{"formula": "LiLuNiSn", "sg": "F-43m", "xc": "hybrid DFT (HSE06)", "calculated band gap [eV]": 0.52}